First-principles data

Within DFT (r2SCAN), 2H-AlAgO₂ is found to have an electron effective mass in the lightest direction of 0.27 mₑ, an effective electron mass mn* in the direction of largest mass of 1.06 mₑ, an interband spacing to the next-higher band at the electron band edge of 1.69 eV, a minimum energy separation to the next conduction band for states near the CBM of 1.44 eV, an energy of the lowest opposite-spin conduction state above the conduction band minimum of 0.00 eV and a mh* along the lightest direction of 2.60 mₑ.
Within DFT (r2SCAN), W₁₈O₅₅ (space group P1̄, No. 2) is found to have an electron effective mass in the lightest direction of 0.35 mₑ, an effective electron mass mn* in the direction of largest mass of 29.93 mₑ, an interband spacing to the next-higher band at the electron band edge of 0.10 eV, a minimum energy separation to the next conduction band for states near the CBM of 0.03 eV, an energy of the lowest opposite-spin conduction state above the conduction band minimum of 0.00 eV and a mh* along the lightest direction of 3.18 mₑ.
Within DFT (r2SCAN), Al₃AgAsPS₂ (space group Pmc2₁, No. 26) is found to have an electron effective mass in the lightest direction of 0.27 mₑ, an effective electron mass mn* in the direction of largest mass of 3.39 mₑ, an interband spacing to the next-higher band at the electron band edge of 0.38 eV, a minimum energy separation to the next conduction band for states near the CBM of 0.14 eV, an energy of the lowest opposite-spin conduction state above the conduction band minimum of 0.00 eV and a mh* along the lightest direction of 0.31 mₑ.
scheelite ZrGeO₄ was studied in DFT (r2SCAN), where its electron effective mass in the lightest direction equals 0.92 mₑ, its effective electron mass mn* in the direction of largest mass equals 3.68 mₑ, its interband spacing to the next-higher band at the electron band edge equals 0.51 eV, its minimum energy separation to the next conduction band for states near the CBM equals 0.35 eV, its energy of the lowest opposite-spin conduction state above the conduction band minimum equals 0.00 eV and its mh* along the lightest direction equals 2.29 mₑ.
SnAg₄Ge₃P₄H₁₂I₈Br₄ (space group P1, No. 1) was studied in a calculation of effective masses (r²SCAN on HSE06's structure, without spin-orbit coupling), where its electron effective mass in the lightest direction equals 0.21 mₑ, its effective electron mass mn* in the direction of largest mass equals 1.49 mₑ, its electron DOS mass equals 0.67 mₑ, its interband spacing to the next-higher band at the electron band edge equals 0.28 eV, its minimum energy separation to the next conduction band for states near the CBM equals 0.21 eV and its energy of the lowest opposite-spin conduction state above the conduction band minimum equals 0.00 eV.
MoWAs₄Te₄ (space group Pmma, No. 51) was studied in DFT (r2SCAN), where its electron effective mass in the lightest direction equals 0.44 mₑ, its effective electron mass mn* in the direction of largest mass equals 0.76 mₑ, its interband spacing to the next-higher band at the electron band edge equals 0.31 eV, its minimum energy separation to the next conduction band for states near the CBM equals 0.00 eV, its energy of the lowest opposite-spin conduction state above the conduction band minimum equals 0.00 eV and its mh* along the lightest direction equals 1.30 mₑ.
Sc₄AuZn₈Ag₃O₁₆ (space group P3̄m1, No. 164) was studied in DFT (r2SCAN), where its electron effective mass in the lightest direction equals 0.39 mₑ, its effective electron mass mn* in the direction of largest mass equals 0.66 mₑ, its interband spacing to the next-higher band at the electron band edge equals 1.24 eV, its minimum energy separation to the next conduction band for states near the CBM equals 1.05 eV, its energy of the lowest opposite-spin conduction state above the conduction band minimum equals 0.00 eV and its mh* along the lightest direction equals 1.43 mₑ.
Within DFT (r2SCAN), Cs3AuI2 (space group P-3m1) is found to have an electron effective mass in the lightest direction of 0.31 mₑ, an effective electron mass mn* in the direction of largest mass of 0.90 mₑ, an interband spacing to the next-higher band at the electron band edge of 0.41 eV, a minimum energy separation to the next conduction band for states near the CBM of 0.32 eV, an energy of the lowest opposite-spin conduction state above the conduction band minimum of 0.00 eV and a mh* along the lightest direction of 2.34 mₑ.